Simulation summary

Formula, Symmetry, System, Functional, Remark, Result
silver metasilicate (Ag2SiO3), P2_12_12_1, under uniaxial strain of -0.8% in the [010] direction, r2SCAN, -, theoretical Eg 0.96 eV
C2 Nb3 P2 Sc1, P3m1, under uniaxial strain of +1% in the [1-100] direction, r2SCAN, -, volume 14.0 A^3/atom
As9 Cs2 Rb1 Zn12, Cmmm, -, PET-MAD-S 1.6 (machine-learned potential), without LO-TO splitting, maximum zone-center phonon frequency (no LO-TO splitting) 234 cm^-1
Ni1 Pd2 Sc1, P4/mmm, AFM stacking of FM (100) layers, r2SCAN, -, D(E) averaged from about 0.4 eV below to about 0.4 eV above EF 0.842 states/eV per atom; max. atomic spin moment ms 0.207 Bohr magnetons
Cd1 Cu2 S2 Se2 Si1, Fmm2, -, PBEsol, doubtful, static dielectric constant ε0 11.7
ordered K0.5Rb0.5CdIrCl6, C2, -, r²SCANh, -, theoretical minimum direct band gap 3.476 eV
Co1 Pt2 W1, I4/mmm, in the ferromagnetic phase, PBEsol, -, a 3.769 Å; unit cell dimension c 7.788 Å; theoretical density 19.00 g/cm3; average nearest-neighbour interatomic distance 2.665 Å
sulfuryl chloride (SO2Cl2), Fdd2, P = 4 GPa, rev-vdW-DF2, doubtful: it relaxed to a cell whose proportions differ from the given one's by over 8%, hole conductivity effective mass (directional harmonic mean) 2.304 mₑ
Ag1 Fe1 Ni3, Cmcm, -, PBEsol, -, D(E) averaged from about 0.2 eV below to about 0.2 eV above EF 0.844 states/eV per atom; spin polarisation of the electronic states near the Fermi level -63.41 %; Voigt–Reuss–Hill shear modulus 75.44 GPa; VRH Young's modulus 200.2 GPa; max. atomic spin moment ms 2.954 Bohr magnetons; νH 0.327
tungsten disulfide (WS2), -, 2D form, HSE06, -, theoretical Eg 2.25 eV
C2 Fe1 Sc1, Amm2, -, RPA@PBEsol, doubtful: it includes the strain energy of another functional's geometry, formation energy -0.28 eV atom⁻¹
Ba1 Cs2 Pb2 Te4, C2/m, sheared by +1.2% between the [001] and [010] axes, LDA, -, conduction-band effective mass 0.26 mₑ
C26H17F2NO4, P-1, P = 2 GPa, r²SCAN+D3(BJ), -, lowest optical phonon frequency at Γ (imaginary shown as negative) 38.32 cm^-1
Nb2 O12 Y5, C2/m, -, MACE-MPA-0 (machine-learned potential), -, volume 13.7 A^3/atom
Ag2 Cd1 Ge1 S3 Te1, P1, -, HSE06, -, E − E(Cm ordering) 5.574 meV per atom
Al4 As4 S1 Zn1, R3m, (0001) in-plane biaxial strain of -2.4%, HSE06, -, "theoretical minimum direct band gap 2.252 eV; hole conductivity effective mass (directional harmonic mean) 0.333 mₑ; strain-induced change in total energy 13.82 meV per atom; average in-plane normal stress (+ tensile, − compressive) -4.248 GPa"
ZnAsP, C2, -, PBEsol, -, volume 19.8 A^3/atom
CoCrS2Br2, -, "sheet, +2% uniaxial strain along a shortest lattice vector, other dimensions held", HSE06, -, electron affinity (EA) 5.25 eV
Ag2 Cu1 F4, Cmce, (001) in-plane biaxial strain of -0.5%, PBEsol, -, "hole conductivity effective mass (directional harmonic mean) 1.588 mₑ; max. atomic spin moment ms 0.637 Bohr magnetons; strain-induced change in total energy 0.174 meV per atom; average in-plane normal stress (+ tensile, − compressive) -0.322 GPa"
Al3 Cu1 Mo2, P4/mmm, (001) in-plane biaxial strain of +1%, HSE06, -, "D(E) averaged from about 0.2 eV below to about 0.2 eV above EF 0.403 states/eV per atom; strain-induced change in total energy 2.710 meV per atom; average in-plane normal stress (+ tensile, − compressive) 2.813 GPa"
Mg6Ni2Ag, P-3m1, -, MACE-MPA-0 (machine-learned potential), without LO-TO splitting, maximum zone-center phonon frequency (no LO-TO splitting) 296 cm^-1
S1 Sc2, P6_3mc, P = 2 GPa, r2SCAN, -, a 3.512 Å; unit cell dimension c 11.39 Å; theoretical density 3.329 g/cm3; average nearest-neighbour interatomic distance 2.544 Å; minimum distance from S to its nearest neighbors 2.543 Å; distance from S to its farthest first-shell neighbor 2.546 Å
ordered Sn3.5Si0.5C3, R3m, -, LDA, -, theoretical Eg 0.00 eV
NiPtCu6, P4/nmm, -, PBEsol+DMFT, -, long-time d-shell moment in the paramagnet (maximum over sites) 0.112 Bohr magnetons; largest instantaneous d-electron local moment 0.962 Bohr magnetons; quasiparticle mass enhancement factor m*/mb 1.207
Al1 Ru7, Fm-3m, -, PBEsol+DMFT, -, long-time d-shell moment in the paramagnet (maximum over sites) 0.173 Bohr magnetons; largest instantaneous d-electron local moment 1.597 Bohr magnetons; quasiparticle mass enhancement factor m*/mb 1.237
C1 N5 Nb1 Ta1 W4, Pm, -, HSE06, -, theoretical Eg 0.00 eV
Cu1 F4 Sc1, P-43m, P = 4 GPa, PET-OMat-S (machine-learned potential), -, volume 15.3 A^3/atom
F6 Mn1 Tl1, R-3, -, r2SCAN, -, polycrystalline transverse sound velocity 1.630 km/s; Debye temperature derived from elastic moduli 216.0 K
B8 Mn1 V5, C2, (100) in-plane biaxial strain of -1%, PET-OMat-S (machine-learned potential), -, volume 8.3 A^3/atom
Ga2 In1 N6 Sc3, Amm2, -, HSE06, -, theoretical minimum direct band gap 2.038 eV
Rb3 Se1 Te3 V1, R3m, -, PET-OMat-S (machine-learned potential), -, lowest optical phonon frequency at Γ (imaginary shown as negative) 33.99 cm^-1
CaIn2Sb, P4/mmm, -, mBEEF, doubtful: it relaxed to a cell whose proportions differ from the given one's by over 8%, volume 26.7 A^3/atom